Calculated properties

compound	space group	case	method	remark	formation enthalpy [eV]
zinc-blende GaSb	F-43m	neutral Ga vacancy, 32-atom cell, Sb-rich	DFT-r2SCAN	doubtful: it includes the strain energy of another functional's geometry	1.85